| formula | space group | method | remark | ΔE_mix vs. R3m BiSbTe₃ and R3m BiSbS₃ [meV/atom] |
|---|---|---|---|---|
| monoclinic Bi2 S3 Sb2 Te3 | Cm, monoclinic | r2SCAN+D4 | doubtful: it includes the strain energy of another functional's geometry | 34.35 |